Computed values

H-covered Si(001)-2×1 with unrebonded SB steps, reaction GeH4(g) + H* → GeH3* + H2(g) (exchange with a surface group; the molecule's Ge atom gives one of its own H atoms to the leaving group, and takes the surface's) at a surface Si atom at a step's edge, surface supercell of 4.73 nm² by HSE06-D3(BJ)//r2SCAN+rVV10 (remark: not checked against measurements) -> adsorption energy before reaction (negative if bound) -0.30 eV, E(separated products) − E(separated reactants) -0.27 eV, reaction energy from separated reactants to adsorbed products, before desorption -0.32 eV, E_des of the gaseous product 0.05 eV
amorphous mixed oxide of indium, gallium and zinc in the atomic proportions 10:1:1, O atom (neighbours In at 2.13 Å (which has 5 O), In at 2.15 Å (6 O), In at 2.19 Å (5 O), Zn at 2.24 Å (4 O)), melt-quench model no. 2, without defects, 1 eV smearing, energy calibration from the experimental ZnO peak position by r2SCAN with half a core hole (remark: such values missed their lab check; a learned potential made the glass) -> photon energy at which the O K-edge absorption cross section first reaches 0.25 Mb 531.43 eV, center of mass of the O K-edge XAS spectrum between 528 and 548 eV 538.32 eV, energy of the 1st of 3 peaks in the oxygen K-edge X-ray absorption spectrum 533.9 eV, O K-edge NEXAFS peak energy (2nd peak out of 3) 538.3 eV, E_peak (O K-edge absorption, peak 3 of 3) 547.2 eV
amorphous InGaZnO₄ cooled from the melt at 3 K/ps, O atom (bonded to 2 Ga and 2 Zn; 3.50 Å from the defect) at interstitial H (charge -1; as H on metal; nearest metals Zn at 1.6 Å, Zn at 1.8 Å, Ga at 3.0 Å, Zn at 3.4 Å and Zn at 3.4 Å) by LAK on r2SCAN geometries (remark: such values missed their lab check; a learned potential made the glass; usually not the lowest form at this charge; includes a lasting rearrangement of the glass; the sign means little, as η is near 1) -> C_Q (e²qQ/h) of ¹⁷O 3.03 MHz
the gas-phase reaction Ti(C5Me5)(OMe)3 → Ti(OMe)3 + C5Me5 by PBE0-D3(BJ) -> r_min(Ti–C), leaving ligand, reactant 2.358 Å, maximum Ti–C bond distance to the dissociating ligand in the undissociated reactant 2.402 Å, sum of Wiberg-Mayer bond orders to the leaving ligand 1.10, QTAIM charge of the leaving ligand in the reactant -0.39 e, ΔE_elec for dissociation into unrelaxed fragments 404 kJ mol⁻¹
Ru(0001), with a full layer of H in fcc hollows, C atom (in C6H16N, which has no bond to the surface; bonded to 3 H and C; one of 3 alike) of reacted NEt3 (turned into C6H16N (with H from the slab, with no bond to the surface)), coverage 0.99 per nm² by r2SCAN on r2SCAN+rVV10 geometries (remark: other products may be lower) -> Bader atomic charge q(C) in the electronic ground state -0.01 e, spread of the C 1s initial-state shifts across like atoms (highest minus lowest) 0.08 eV
Si(001)–SiO₂ interface, O atom (bonded to 2 Si at 1.58 to 1.81 Å with an angle of 139°; 0.0 Å from the defect's centre; 4.0 Å into the amorphous SiO2 from the interface) at an O dangling bond (backed by one Si) (charge -1; 4.0 Å into the amorphous SiO2 from the interface) in a stack by HSE06 ΔSCF (remark: atoms' shifts narrowly missed their lab check; one small model of the interface) -> EB(O 1s, with defect) − EB(O 1s, same atom without defect) -2.53 eV
polar tetragonal (P4mm) PbTiO₃(001) slab between the (001) faces of two short-circuited platinum electrodes, 17 cation planes thick, ending in PbO, at -3% biaxial strain, fcc Pt strained to fit the film, abrupt single-domain model, planes counted from the interface that the polarization points away from by r2SCAN+rVV10 (remark: not checked against measurements) -> DOS at the Fermi level in cation layer 1 0.18 per eV per cation, DOS at the Fermi level in cation layer 2 0.032 per eV per cation, DOS at the Fermi level in cation layer 3 0.0053 per eV per cation, DOS at the Fermi level in cation layer 4 0.00085 per eV per cation, DOS at the Fermi level in cation layer 5 0.00014 per eV per cation, DOS at the Fermi level in cation layer 6 2.3e-05 per eV per cation
gaseous MnI2, name: manganese diiodide by ωB97X-D3(BJ) -> zero-point vibrational energy (ZPVE) 0.038 eV
dissociation of adsorbed SiHCl into SiCl* and H* on Si-terminated NbSi₂(10-12) by rev-vdW-DF2 (remark: this method missed its lab check) -> reaction barrier measured from the adsorbed reactant 0.05 eV
gaseous AsH(CF3)⁺, singlet, rearranged, cation of: hydrido(trifluoromethyl)arsenic by ωB97X-D3(BJ) -> zero-point vibrational energy (ZPVE) 0.585 eV, minimum harmonic frequency ω_min 81 1/cm, max. harmonic vib. freq. 2212 1/cm
Hf₀.₅Zr₀.₅O₂, polar orthorhombic Pca21 structure, O sublattice 6.25% vacant with no charge compensation, cell and ions relaxed to zero stress, single Hf₁₆Zr₁₆O₆₀ SQS cell by r2SCAN+rVV10 -> cell volume normalised by the number of cation sites 33.19 Å³, mean displacement of the anions along the polar axis from the cubic fluorite positions 0.326 Å
HfF4(100), ligand transfer F* + GeCl4 → Cl* + GeFCl3, which hands Cl to a top Hf atom (originally bonded to 6 F), 1.52 nm² cell by transition-state theory on ωB97M-V//r2SCAN+rVV10 (remark: r2SCAN+rVV10 missed its lab check on barriers; the products lie above the transition state) -> log10 of the rate of passing over the activation barrier in s⁻¹ per available site, gas reactant at 1 Torr, 150 °C -1.6, log10 of the rate of passing over the activation barrier in s⁻¹ per available site, gas reactant at 1 Torr, 250 °C -1.2, log10 of the rate of passing over the activation barrier in s⁻¹ per available site, gas reactant at 1 Torr, 350 °C -1.0, log10 k (k in s⁻¹) at 150 °C, starting from the adsorbed state 3.2, log10 k (k in s⁻¹) at 250 °C, starting from the adsorbed state 4.8, log10 k (k in s⁻¹) at 350 °C, starting from the adsorbed state 5.9
InAl7N8 (Cm), Sb on In's site, an ordered alloy by hybrid DFT (HSE06) -> distance between Sb and its nearest neighbor N in the -1 charge state 2.08 Å, Sb off-site displacement, q = -1 0.22 Å
gallium zinc oxide (amorphous, 1 Ga per 5 Zn), O atom (bonded to 1 Ga and 3 Zn at 1.86 to 2.19 Å), defect-free, melt-quenched sample 1 by r2SCAN with semicore states (remark: such values missed their lab check; a learned potential made the glass) -> C_Q (e²qQ/h) of ¹⁷O -2.20 MHz
gaseous GaCl3(NCMe), name: (acetonitrile)trichlorogallium by ωB97M-V without VV10//ωB97X-D3(BJ) (remark: not checked against measurements) -> α_iso (static, electronic) 14.8 Å³
a free-standing (110) film of 5 cation layers cut from cubic (fluorite, Fm-3m) CeO2, bare by r2SCAN+rVV10 (remark: not checked against measurements) -> average bond length d_avg in cation layer 1 from the surface (mean of both sides of the slab) 2.276 Å, average bond length d_avg in cation layer 2 from the surface (mean of both sides of the slab) 2.354 Å, average bond length d_avg in cation layer 3 from the surface (mean of both sides of the slab) 2.348 Å
Pd_Mo defect 2.1 Å below the Mo(110) surface by rev-vdW-DF2 (remark: this method missed its lab check on pure metals) -> E_sub (Pd replacing Mo, solid Pd and Mo as references) 0.84 eV, seg. energy (ref. like site at depth 4.4 Å, negative favors this site) 0.00 eV
gas-phase EI fragmentation pathway CHF₂Cl + e⁻ → CF₂Cl + H⁺ + 2e⁻ by ωB97M-V//ωB97X-D3(BJ) -> reaction threshold energy from thermochemistry at 0 K 17.77 eV
HfSi(210) slab (bulk axes b < c < a) with a layer of Cl adatoms on its Si-terminated surface, A = 1.07 nm² by r2SCAN+rVV10//rev-vdW-DF2 (remark: not checked against measurements; the surface itself rearranges) -> average formation energy per adsorbate at a coverage of 9.4 nm⁻², relative to gas-phase Cl₂ -2.16 eV
amorphous mixed oxide of indium, gallium and zinc in the atomic proportions 2:3:1, O atom (bonded to 3 Ga at 1.83 to 1.87 Å), defect-free, melt-quenched sample 2 by LAK on r2SCAN geometries (remark: such values missed their lab check; a learned potential made the glass) -> C_Q (e²qQ/h) of ¹⁷O 5.98 MHz
gas-phase reaction SiH3(NSi2H6) → SiH2 + disilazane, NSi2H6: disilylamido by CCSD(T)//PBE0-D3(BJ) (remark: not checked against measurements) -> one-step activation enthalpy at 298 K 297.5 kJ mol⁻¹
gaseous WO(NH2)2, name: diamidooxotungsten by ωB97M-V//ωB97X-D3(BJ) -> W 5d AO contribution to the ionized MO (vertical ionization) 65 %, W 6s AO contribution to the ionized MO (vertical ionization) 32 %, RMS radius of the vertically ionized orbital 1.5 Å
amorphous Si3N4 with 4.3 NH2 and 4.3 NH per nm², reaction [C6H5O]* + MoO2Cl2 → Cl* + [C6H5O]MoO2Cl at a full inhibitor layer of phenol (bound by phenol → C6H5O* + H*; 1.7 per nm²), less one molecule per cell,, 1.16 nm² cell, gas at 10 Pa by transition-state theory on HSE06-D3(BJ)//r2SCAN+rVV10 (remark: not checked against measurements; its edge-sharing tetrahedra may be unusually reactive; one patch of a glass that a learned potential made; the slab has a lower form; with estimated vibrations) -> log k (base 10, k in s⁻¹) for the surface reaction from the adsorbed state at 400 °C -3.4
excess Ca atom in non-crystalline InGaZnO₄, charge state +2, averaged over the lowest-energy site in each cell by DFT (r2SCAN) (remark: a learned potential made the glass) -> Ca Bader charge 1.61 e, M_tot 0 Bohr magnetons
gaseous Ge(NHMe)4⁺, doublet, cation of: tetrakis(methylamino)germane by ωB97X-D3(BJ) -> zero-point vibrational energy (ZPVE) 5.911 eV
bixbyite In2O3 (Ia-3), interstitial F, charge 0, spin 1/2, about C1 symmetry, nucleus: In with 6 O at 2.12 to 2.27 Å, 2.27 Å from the atom with the most spin by hybrid DFT (HSE06) (remark: the isotropic part lacks core polarization) -> Fermi contact hyperfine parameter a of ¹¹⁵In -59.5 MHz, ¹¹⁵In anisotropic HF coupling A_aniso (A∥ = A_iso + 2A_aniso) -2.03 MHz
reaction cyclo[CH2CH2CH2CH2CH2CH]* → cyclo[CH2CH2CH2CH2CHCH]* + H* on Al-terminated γ-TiAl(110) by r2SCAN+rVV10//rev-vdW-DF2 (remark: not checked against measurements; the slab's lower magnetic state isn't used) -> ΔrE for separately adsorbed species -0.16 eV
tungsten disilicide (I4/mmm), C11b crystal, shear plane (011), shear direction [100], cell otherwise free to relax by DFT (r2SCAN) (remark: past the first instability in r2SCAN) -> lowest Christoffel eigenvalue ρv² over all propagation directions at 17.5% shear strain -7.7 GPa
m-ZrO₂(-111), clean before modification, with 1.5 O nm⁻² converted to 2 Cl each, reaction O(surface) + Cl2(g) → 2 Cl(surface) + 1/2 O2(g), cell area 1.33 nm² by HSE06//r2SCAN+rVV10 (remark: not checked against measurements) -> mean ΔE_rxn from zero up to this coverage -1.30 eV
indium zinc oxide (amorphous, 2 In per 1 Zn), In atom (bonded to 6 O; 3.75 Å from the defect) at an O vacancy holding one H (charge +1; as H on metal; the missing O was bonded to 2 In and 2 Zn; nearest metals In at 2.1 Å, Zn at 2.2 Å, Zn at 2.6 Å, In at 2.6 Å and Zn at 3.3 Å) by HSE06 on r2SCAN geometries (remark: such values missed their lab check, which had only other elements; a learned potential made the glass) -> QCC C_Q for In-115 -242 MHz
dissociative electron capture by Zn(SH)₂ in the gas phase giving Zn(SH) + SH⁻ by B2GP-PLYP-D3(BJ)//ωB97X-D3(BJ) (remark: not checked against measurements) -> reaction threshold energy from thermochemistry at 0 K 1.34 eV
amorphous HfO2 with 6.7 OH per nm², reaction O-HfCl3* + H2O → O-HfCl2(OH)* + HCl (co-reactant's ligand exchange; following O-H* + HfCl4 → O-HfCl3* + HCl; the grafted Hf is bonded to one O and one OH of the surface), 1.19 nm² cell by r2SCAN+rVV10 (remark: one patch of a glass that a learned potential made) -> zero-point correction to Ea from the adsorbed state -0.05 eV, ZPE(TS) − ZPE(separated reactants) 0.05 eV, ZPE shift of the initial-state adsorption energy (before reaction) 0.10 eV, zero-point energy correction to the reaction energy from the separated reactants to the separated products -0.09 eV